Simulation summary

* Y3Au3Bi2Sb2 [I213]: a learned potential, quasi-harmonic to first order, on a structure that the potential relaxed and DFT didn't thermal expansion coefficient along the c axis at room temperature from a machine-learned potential 11.8 ×10⁻⁶ K⁻¹